DFT results

Crystal, System, Method, Remark, Result
complex of RuOClF₃ with AlCl₂F formed when RuOF₄ and AlCl₃ exchange ligands in the gas phase, S = 0, ωB97X-D3(BJ), -, r_Al–F (bond formed during the reaction) 1.76 Å; Mayer bond order of the Al–F bond formed in the reaction 0.69
amorphous indium gallium zinc oxide (In:Ga:Zn = 2:2:1 in atomic ratio) with interstitial hydrogen, model 4 (168 atoms/cell), HSE06, "a learned potential made the glass; the activation energy is too high, to judge by measurements", long-range Em from the lowest-energy site in the +1 charge state 1.27 eV
"amorphous MoO₃ with an OH density of 4.1 nm⁻², as a model of native Mo oxide", "reaction Hf(NMe2)4 → Hf(NMe2)3* + NMe2* (Hf(NMe2)4 = tetrakis(dimethylamido)hafnium) at a full inhibitor layer of acetic acid (bound by AcOH + OH* → C2H3O2* + H2O; 4.1 per nm²), less one molecule per cell,, 1.46 nm² periodic slab model", HSE06-D3(BJ)//r2SCAN+rVV10, "not checked against measurements; from a constrained structure, not a true saddle; its electronic state is in doubt; one patch of a glass that a learned potential made; the reference layer relaxed to a lower form", energy barrier with respect to the adsorbed state 0.49 eV
"SiOCH, modeled as methylated amorphous SiO₂ with 2.8 Si-CH₃ and 1.4 OH per nm²", "reaction OctPO3H2 → C8H18O3P* + H* (by O-H scission, opening one of the surface's Si-O bonds; OctPO3H2 = octylphosphonic acid), 2.90 nm² surface unit cell, gas-phase pressure of 10 Pa", transition-state theory on optB88-vdW//r2SCAN+rVV10, r2SCAN+rVV10 missed its lab check on sticking probabilities; one patch of a glass that a learned potential made; the slab may have a lower form; with estimated vibrations, "common logarithm of the forward reaction rate coefficient (per second, from the adsorbed state) at 250 °C -2.3"
aqueous cleavage of the Si-N bond of Si(NH2)3-NHSiH3 (a cluster model of silicon nitride) by H2O2 (keeping its O-O bond), "3 extra explicit H2O, [etchant] = 1 M, associative pathway", PBE0-D3(BJ)/SMD//B3LYP-D4, this method missed its lab check, "relative free energy of the product complex (PC) at 25 °C, with the sum of the isolated reactants set to zero -36.6 kJ mol⁻¹"
"bare, unpassivated (110) RuAl", "surface Al atom (bonded to 6 Ru and 3 Al, and to S of the adsorbate; level with the adsorbate-free surface's top heavy atom) beside intact adsorbed COS, 1.00 nm⁻² coverage", r2SCAN ΔSCF on r2SCAN+rVV10 geometries, "its lab check passed, but had no case like this; at best metastable, as a reacted form is lower", ΔBE(Al 2p3/2) vs. the substrate peak 0.53 eV; initial-state part of BE(Al 2p3/2) − BE(substrate Al 2p3/2) 0.68 eV; relaxation contribution to the Al 2p3/2 chemical shift with respect to the substrate peak -0.15 eV
"P42/nmc-phase ZrO₂ whose cation sites are 6.25% Gd and whose O sites are 1.56% vacant, the vacancies compensating the dopant", "Zr₃₀Gd₂O₆₃ SQS supercell, one configuration, matched to the polar phase's (111) plane at +1% biaxial strain, own lowest-energy orientation", r2SCAN+rVV10, not checked against measurements, direction-averaged optical permittivity 5.02
a free-standing (101) film of 5 cation layers cut from tetragonal (P42/nmc) ZrO2, "indexed on a 3.6 × 3.6 × 5.2 Å cell, in-plane lattice relaxed, with areas as cut, bare", r2SCAN+rVV10, not checked against measurements, "interlayer separation Δz between cation planes 1 and 2 (plane 1 at the surface, two-face average) 3.006 Å; interlayer separation Δz between cation planes 2 and 3 (plane 1 at the surface, two-face average) 3.069 Å"